Computed values

Ga3SiCN3 (space group Pm), neutral C vacancy, 32-atom cell, from the pure elements
functional: HSE
E_f: 4.80 eV

Nb5Si3 (space group P63/mcm), Na substituting for Nb (8-fold site), 1 in 20
functional: HSE12s
mean density of states in a window of roughly ±0.4 eV centred on EF: 0.506 states/eV per atom

AlAg5 (space group Cmmm), neutral missing Ag atom (v(Ag)) (site 1 of 3), supercell of 36 atoms
functional: HSE
remark: doubtful
mean density of states in a window of roughly ±0.4 eV centred on EF: 0.265 states/eV per atom

AlIrBaO6 (space group P312), neutral Ar at an interstitial site (Ar(i)), supercell of 54 atoms
functional: r²SCAN
largest host-atom relaxation distance: 0.406 angstrom

Al4AuSc5 (space group P4/mmm)
functional: GGA-PBEsol
mean atomic volume: 18.8 Å³/atom

AgNaF2 (space group R-3m)
functional: r²SCAN
ΔEf: -2.03 eV atom⁻¹

Mg2SeI2 (space group P-3m1)
functional: optB86b-vdW
mean atomic volume: 28.2 Å³/atom

Ag2BeSiSe4 (space group I-4), Mn substituting for Ag (Mn(Ag)) (site 1 of 2), doped with 6.25% manganese
functional: PBEsol+DMFT
largest lasting magnetic moment of any d shell in the paramagnetic regime: 3.895 Bohr magnetons
highest instantaneous on-site magnetic moment of the d electrons: 3.936 Bohr magnetons

Ca2AuO2Br (space group R-3m), (11-20) surface, 7.5 Å film
functional: r2SCAN+D4
IP: 4.37 eV

In3P2As (space group Pmn21), (100) surface, 8.4 Å film
functional: HSE
mean nearest-neighbour distance: 2.544 angstrom
z_max − z_min of the slab's atomic positions: 7.043 angstrom
minimum distance between any two atoms: 2.517 angstrom

BaLaAuTe3 (space group P21/m), neutral Te vacancy (next to 2 Ba and 3 La), 24-atom cell
functional: GGA-PBEsol
mean radial displacement of the defect's first coordination shell (positive outward): 0.045 angstrom
largest host-atom relaxation distance: 0.093 angstrom

Sn4MnTe2Se3 (space group Cm)
functional: GGA-PBEsol
magnetization M: 0.50 μ_B/atom

Al2Nb4CN (space group P-3m1)
functional: MS2
remark: doubtful: it includes the strain energy of another functional's geometry
ΔEf: -0.67 eV atom⁻¹

(100) Ni4CoSi10 surface (space group I4/m), 8.5 Å slab
functional: vdW-DF-C09
remark: doubtful: it includes the strain energy of another functional's geometry
surface energy: 2.07 J/m2

UBC (space group Cmcm)
functional: SG4
remark: doubtful: it includes the strain energy of another functional's geometry
ΔEf: -0.47 eV atom⁻¹

AlIn5N6 (space group P3m1), neutral Al-on-In antisite defect (Al(In)) (site 4 of 5), supercell of 36 atoms
functional: PBEsol0
calculated maximum bandgap in the neighbourhood of the Fermi energy: 1.596 eV
calculated gap between the highest occupied and lowest unoccupied levels: 1.596 eV

Al5W (space group P6322), Li substituting for W (Li(W)), substituted fraction x = 1/8
functional: r2SCAN+SOC
remark: doubtful
energy of substitution: 1.66 eV

Heusler FeCo2Si, Rh substituting for Co (Rh(Co)), substituted fraction x = 1/16
functional: GGA-PBEsol
energy of substitution: 0.10 eV

(10-10) PdHf2P2 surface (space group P63/mmc), 13.5 Å slab
functional: HSE
remark: doubtful: it includes the strain energy of another functional's geometry
surface energy: 2.04 J/m2

InNbO4 (space group C2/m), Lu substituting for In, 1 in 6
functional: HSE
calculated maximum bandgap in the neighbourhood of the Fermi energy: 5.045 eV
calculated gap between the highest occupied and lowest unoccupied levels: 5.045 eV

CaNiIn4 (space group Cmcm)
functional: HISS
mean density of states in a window of roughly ±0.4 eV centred on EF: 0.298 states/eV per atom

(11-20) CrLaAs2 surface (space group R-3m), 6.0 Å slab
functional: GAM
magnetization M: 0.80 μ_B/atom

(11-20) LaBaNO surface (space group R3m), 7.5 Å slab
functional: r²SCAN
calculated band gap: 1.24 eV

Ta2Ti3C4 (space group C2/m)
functional: vdW-DF-C09
remark: doubtful: it includes the strain energy of another functional's geometry
ΔEf: -0.92 eV atom⁻¹

(010) Hg3S2Te surface (space group Cc), 6.5 Å slab
functional: HSEsol
EA: 4.21 eV

PtNiZn3 (space group C2/c), (110) surface, 8.2 Å film
functional: r2SCAN+rVV10
surface energy: 1.79 J/m2

Zn8Cu3CoMn4 (space group Fmmm)
functional: SevenNet-0 (machine-learned potential)
remark: doubtful: it relaxed to a cell whose proportions differ from the given one's by over 8%
mean atomic volume: 13.2 Å³/atom

GaPt2Mg4Ge, (11-20)-cut slab, around 11 Å in thickness, indices relative to the ordered structure's axes, outermost Mg exchanged for Cd
functional: r²SCAN
work function Φ: 4.45 eV

TiZnF6 (space group R-3), Ga substituting for Zn (Ga(Zn)), substituted fraction x = 1/4
functional: mTASK
net μ_spin per cell: 1 Bohr magnetons
largest single-site spin moment (m_max): 0.324 Bohr magnetons

(11-20) Zn6Ir2Mg surface (space group R-3m), 7.3 Å slab
functional: HSE
remark: doubtful
mean density of states in a window of roughly ±0.2 eV centred on EF: 0.261 states/eV per atom

Ba2OsH6 (space group Fm-3m), neutral H vacancy, 36-atom cell, from the pure elements
functional: SCAN
remark: doubtful: it includes the strain energy of another functional's geometry
E_f: 1.80 eV

ZrWCoSi2 (space group I-4m2)
functional: PBEsol+DMFT
largest lasting magnetic moment of any d shell in the paramagnetic regime: 0.561 Bohr magnetons
highest instantaneous on-site magnetic moment of the d electrons: 1.501 Bohr magnetons
quasiparticle mass enhancement: 1.479